Computed values

Cu2Ta3NbO11 (C2/c)
functional: r2SCAN+U
formation energy: -2.67 eV/atom

ZrRu2 (P63/mmc), (21-30) facet
functional: r2SCAN
surface energy: 2.53 J/m2